| Formula | Symmetry | Theory | Remark | Energy of mixing from Ta3NbC4 and NbMo3C4 in the Fmm2 structure [meV/atom] |
|---|---|---|---|---|
| Ta$_{5}$Nb$_{2}$MoC$_{8}$ (tantalum niobium molybdenum carbide) | #6 | HISS | doubtful: it includes the strain energy of another functional's geometry | 3.281 |